DFT results

[hybrid DFT (HSE06)] AlB₂BiO₆ [C2, no. 5]: minimum direct CB1–CB2 splitting near the CBM (HSE06, up to 5 eV) = 1.47 eV
[r²SCAN+rVV10] As₄BeSn₂Zn [I-42m, no. 121]: cell volume per atom = 23.4 A^3/atom
[DFT (r2SCAN)] MgHg2CdSe4 [I-42m]: r2SCAN electronic dielectric constant = 7.71
[r²SCAN+rVV10] OPrSbZn [P4/nmm, no. 129]: cell volume per atom = 20.8 A^3/atom
[r²SCAN+rVV10] Hg₂LaTe [Cmcm, no. 63], (111) face: surface energy γ = 0.68 J m-2
[hybrid DFT (HSE06)] O₆PbTi₂ [C2/m, no. 12]: BTE-calculated κ_latt in the direction of easiest heat flow at room temperature (DFT-HSE06) = 6.79 W/m·K
[DFT (r2SCAN)] Al₄Ga₂O₉ [C2/m, no. 12], temperature: 300, grain: 1: lattice thermal conductivity along the c axis at room temperature (BTE, r2SCAN) = 20.73 W/m·K
[ensemble Monte Carlo (on r²SCAN's valleys corrected by HSE06)] O₄SnZr [Cmmm, no. 65]: drop in electron drift velocity from its peak to its value at twice the peak field = 16 %, maximum electron drift velocity = 2.132 10⁷ cm/s, electric field to reach 90% of the maximum electron drift velocity = 440 kV/cm, Monte Carlo electron mobility along the field = 210 cm2/V·s, electron ⟨E⟩ at 100 kV/cm = 0.055 eV, average electron velocity over the first 50 nm at 100 kV/cm = 1.02 10⁷ cm/s
[DFT (r2SCAN)] Se₃Ta₂ [P2₁/m, no. 11]: modulus of elasticity in shear = 46 GPa, modulus of elasticity in tension = 114 GPa
[DFT (r2SCAN)] AlAu₃Pd₄ [I4/mmm, no. 139]: ΔHf = -0.37 eV/atom
[DFT (r2SCAN)] BHo₂Rh₆ [Fm-3m, no. 225]: mass density = 11.85 g/cc, energy relative to competing phases = -53 meV per atom, density of states at the Fermi level = 0.61 per eV per atom
[hybrid DFT (HSE06)] S₄SnZn₂ [I-4, no. 82]: calculated lowest direct bandgap = 2.63 eV, calculated fundamental gap including spin–orbit effects = 2.60 eV, mass density = 3.94 g/cc, energy relative to competing phases = 40 meV per atom
[r²SCAN+D4] Ag₁₃Cd₃ [Amm2, no. 38]: cell volume per atom = 17.5 A^3/atom
[DFT (r2SCAN)] F₆NiTi [R-3, no. 148]: magnetization M = 0.00 μB per atom
[DFT (r2SCAN)] Th6Mn23-type Fe₂₃Lu₆: mass density = 9.12 g/cc, energy relative to competing phases = -35 meV per atom, cohesive energy (E_coh) = 4.67 eV/atom, density of states at the Fermi level = 0.33 per eV per atom
[TASK] Cs2P2S6 [Immm]: calculated band-gap energy = 2.82 eV
[AMSET without the carriers' screening of phonons (r²SCAN's bands fitted to HSE06's, with spin-orbit coupling)] ordered Sn₀.₅Ge₀.₅O₂ [Cmmm, no. 65]: Fröhlich scattering fraction for electrons in the impurity-free crystal at 900 K = 97 %, ratio of the maximum n-type power factor along the best axis to the worst-axis power factor at the same carrier concentration (AMSET, 900 K) = 1.4, AMSET power factor at 900 K and optimal electron doping along the most favourable axis = 3.2 μW/(cm K²), electron conductivity σn at 900 K (10¹⁹ electrons/cm³, AMSET) = 35 S/cm, μe (n = 10¹⁹ cm⁻³, 900 K, AMSET) = 22 cm2/V·s
[DFT (r2SCAN)] La₂PSi [Cmcm, no. 63]: magnetization M = 0.00 μB per atom
[DFT (r2SCAN)] Co₂Hf₃In₃ [P-62m, no. 189], (21-30) face: surface energy γ = 1.66 J m-2
[r²SCAN+rVV10] CdAsP [I212121]: r2SCAN-BTE phonon thermal conductivity at room temperature, maximised over all directions = 6.13 W/m·K
[DFT (PBEsol)] C16 NiZr₂ [I4/mcm, no. 140]: line resistivity at 8 nm linewidth and 300 K (square cross-section) = 79.4 uOhm cm
[DFT (r2SCAN)] LaO₉Ta₃ [P2₁/m, no. 11], (10-1) face: surface energy γ = 0.52 J m-2
[DFT (r2SCAN)] LuO₉Ta₃ [P2₁/m, no. 11]: BTE-calculated LTC along the a axis at room temperature using r2SCAN = 4.75 W/m·K, κ_lat,b (300 K, BTE, r2SCAN) = 7.73 W/m·K, lattice thermal conductivity along the c axis at room temperature (BTE, r2SCAN) = 4.77 W/m·K, phonon mean free path at which the normalized cumulative κL reaches 0.5 (BTE with r2SCAN, T = 300 K) = 18.3 nm, average LTC at room temperature excluding isotope scattering, from r2SCAN Boltzmann transport calculations = 5.75 W/m·K, four-phonon scattering fraction for heat-carrying modes at room temperature from the Boltzmann transport equation with r2SCAN = 6.4 %
[DFT (r2SCAN)] RhTaO4 [I41md]: cell volume per atom = 11.2 A^3/atom